Simulation summary

Crystal  Symmetry  System  Method  Result
Ti2ZnMnO6  R3, no. 146  under +1.5% shear between [1-100] and [11-20]  PBE  maximum local spin moment 4.230 μB; energy difference ΔE with respect to the unstrained lattice 0.551 meV/atom; τ<sub>shear</sub> 1.109 GPa
hafnium diboride (HfB<sub>2</sub>)  P6/mmm, #191  on the lattice of NbB2  PBE+SOC  density of states N(E) averaged over approximately E<sub>F</sub> ± 0.2 eV 0.095 states/eV per atom